DFT results

1. Li2AcInO4 [I-42m]: r²SCAN + SOC spin-orbit-induced spin splitting in the valence band 0.00 meV, conduction-band spin splitting 0.00 meV
2. GaPSe2S2 [P1, no. 1]: r²SCAN + SOC spin-orbit-induced spin splitting in the valence band 5 meV, linear spin-splitting coefficient for holes 0.13 eV Å, conduction-band spin splitting 0.00 meV, linear spin-splitting coefficient of the conduction band 0.05 eV Å
3. Ag3P11 [Cm, no. 8]: r²SCAN + SOC spin-orbit-induced spin splitting in the valence band 1 meV, linear spin-splitting coefficient for holes 0.08 eV Å, conduction-band spin splitting 2 meV
4. Cs3AlSb2 [Ibam, no. 72]: r²SCAN + SOC spin-orbit-induced spin splitting in the valence band 0.00 meV, linear spin-splitting coefficient for holes 0.00 eV Å, conduction-band spin splitting 0.00 meV, linear spin-splitting coefficient of the conduction band 0.00 eV Å
5. SrCdCl4 [I41/a, no. 88]: r²SCAN + SOC spin-orbit-induced spin splitting in the valence band 0.00 meV, linear spin-splitting coefficient for holes 0.00 eV Å, conduction-band spin splitting 0.00 meV, linear spin-splitting coefficient of the conduction band 0.00 eV Å
6. Rb2TeI4 [I4/mmm, no. 139]: r²SCAN + SOC spin-orbit-induced spin splitting in the valence band 0.00 meV, linear spin-splitting coefficient for holes 0.00 eV Å, conduction-band spin splitting 0.00 meV, linear spin-splitting coefficient of the conduction band 0.00 eV Å
7. LaAcS4 [Cm, no. 8]: r²SCAN + SOC spin-orbit-induced spin splitting in the valence band 1 meV, conduction-band spin splitting 0.00 meV, linear spin-splitting coefficient of the conduction band 0.06 eV Å
8. C36H38N4O2 [C2, no. 5]: r²SCAN + SOC spin-orbit-induced spin splitting in the valence band 0.00 meV, conduction-band spin splitting 0.00 meV
9. MgPtO3 [R3c, no. 161]: r²SCAN + SOC spin-orbit-induced spin splitting in the valence band 150 meV, conduction-band spin splitting 36 meV, linear spin-splitting coefficient of the conduction band 0.36 eV Å
10. KAc2PaSe6 [R3, no. 146]: r²SCAN + SOC spin-orbit-induced spin splitting in the valence band 51 meV, linear spin-splitting coefficient for holes 0.30 eV Å, conduction-band spin splitting 32 meV
11. Na2Sn(C2O4)2 [C2/c, no. 15]: r²SCAN + SOC spin-orbit-induced spin splitting in the valence band 0.00 meV, linear spin-splitting coefficient for holes 0.00 eV Å, conduction-band spin splitting 0.00 meV, linear spin-splitting coefficient of the conduction band 0.00 eV Å
12. BaGa2As2O7 [R32]: r²SCAN + SOC spin-orbit-induced spin splitting in the valence band 0.00 meV, conduction-band spin splitting 8 meV
13. C12H6O2S2 [P21/c, no. 14]: r²SCAN + SOC spin-orbit-induced spin splitting in the valence band 0.00 meV, linear spin-splitting coefficient for holes 0.00 eV Å, conduction-band spin splitting 0.00 meV, linear spin-splitting coefficient of the conduction band 0.00 eV Å
14. GeAsSe [C2/m]: r²SCAN + SOC spin-orbit-induced spin splitting in the valence band 0.00 meV, linear spin-splitting coefficient for holes 0.00 eV Å, conduction-band spin splitting 0.00 meV, linear spin-splitting coefficient of the conduction band 0.00 eV Å
15. YAuSnTe3 [Pnma, no. 62]: r²SCAN + SOC spin-orbit-induced spin splitting in the valence band 0.00 meV, linear spin-splitting coefficient for holes 0.00 eV Å, conduction-band spin splitting 0.00 meV, linear spin-splitting coefficient of the conduction band 0.00 eV Å
16. SrCuInS3 [Cmcm]: r²SCAN + SOC spin-orbit-induced spin splitting in the valence band 0.00 meV, linear spin-splitting coefficient for holes 0.00 eV Å, conduction-band spin splitting 0.00 meV, linear spin-splitting coefficient of the conduction band 0.00 eV Å
17. BaBiMgF7 [P21/c, no. 14]: r²SCAN + SOC spin-orbit-induced spin splitting in the valence band 0.00 meV, linear spin-splitting coefficient for holes 0.00 eV Å, conduction-band spin splitting 0.00 meV, linear spin-splitting coefficient of the conduction band 0.00 eV Å
18. CaB2O4 [P63, no. 173]: r²SCAN + SOC spin-orbit-induced spin splitting in the valence band 0.00 meV, conduction-band spin splitting 0.00 meV
19. orthorhombic CaGeO3 perovskite: r²SCAN + SOC spin-orbit-induced spin splitting in the valence band 0.00 meV, linear spin-splitting coefficient for holes 0.00 eV Å, conduction-band spin splitting 0.00 meV, linear spin-splitting coefficient of the conduction band 0.00 eV Å
20. WSb2O6 [Aea2]: r²SCAN + SOC spin-orbit-induced spin splitting in the valence band 0.00 meV, conduction-band spin splitting 130 meV, linear spin-splitting coefficient of the conduction band 0.50 eV Å
21. SrGa2Br8 [C2/m, no. 12]: r²SCAN + SOC spin-orbit-induced spin splitting in the valence band 0.00 meV, linear spin-splitting coefficient for holes 0.00 eV Å, conduction-band spin splitting 0.00 meV, linear spin-splitting coefficient of the conduction band 0.00 eV Å
22. SrYScTe4 [P2/m]: r²SCAN + SOC spin-orbit-induced spin splitting in the valence band 0.00 meV, linear spin-splitting coefficient for holes 0.00 eV Å, conduction-band spin splitting 0.00 meV, linear spin-splitting coefficient of the conduction band 0.00 eV Å
23. TlP5 [Pmc21]: r²SCAN + SOC spin-orbit-induced spin splitting in the valence band 4 meV, conduction-band spin splitting 38 meV, linear spin-splitting coefficient of the conduction band 0.55 eV Å
24. BaB2O4 [R-3c, no. 167]: r²SCAN + SOC spin-orbit-induced spin splitting in the valence band 0.00 meV, linear spin-splitting coefficient for holes 0.00 eV Å, conduction-band spin splitting 0.00 meV, linear spin-splitting coefficient of the conduction band 0.00 eV Å
25. ordered Hg0.5Cd0.5S [P-4m2, no. 115]: r²SCAN + SOC spin-orbit-induced spin splitting in the valence band 0.00 meV, linear spin-splitting coefficient for holes 0.17 eV Å, conduction-band spin splitting 0.00 meV, linear spin-splitting coefficient of the conduction band 0.14 eV Å
26. Bi3InO6 [R-3]: r²SCAN + SOC spin-orbit-induced spin splitting in the valence band 0.00 meV, linear spin-splitting coefficient for holes 0.00 eV Å, conduction-band spin splitting 0.00 meV, linear spin-splitting coefficient of the conduction band 0.00 eV Å
27. LuAlO3 [Imma, no. 74]: r²SCAN + SOC spin-orbit-induced spin splitting in the valence band 0.00 meV, linear spin-splitting coefficient for holes 0.00 eV Å, conduction-band spin splitting 0.00 meV, linear spin-splitting coefficient of the conduction band 0.00 eV Å
28. La(CN2)Br [P21/m, no. 11]: r²SCAN + SOC spin-orbit-induced spin splitting in the valence band 0.00 meV, linear spin-splitting coefficient for holes 0.00 eV Å, conduction-band spin splitting 0.00 meV, linear spin-splitting coefficient of the conduction band 0.00 eV Å
29. α-K2ZnBr4: r²SCAN + SOC spin-orbit-induced spin splitting in the valence band 0.00 meV, linear spin-splitting coefficient for holes 0.00 eV Å, conduction-band spin splitting 0.00 meV, linear spin-splitting coefficient of the conduction band 0.00 eV Å
30. BaCa2(AsO4)2 [R-3, no. 148]: r²SCAN + SOC spin-orbit-induced spin splitting in the valence band 0.00 meV, linear spin-splitting coefficient for holes 0.00 eV Å, conduction-band spin splitting 0.00 meV, linear spin-splitting coefficient of the conduction band 0.00 eV Å
31. C14H13BrO4 [P-1, no. 2]: r²SCAN + SOC spin-orbit-induced spin splitting in the valence band 0.00 meV, linear spin-splitting coefficient for holes 0.00 eV Å, conduction-band spin splitting 0.00 meV, linear spin-splitting coefficient of the conduction band 0.00 eV Å
32. Ag2WSe4 [I-42m, no. 121]: r²SCAN + SOC spin-orbit-induced spin splitting in the valence band 0.00 meV, linear spin-splitting coefficient for holes 0.09 eV Å, conduction-band spin splitting 0.00 meV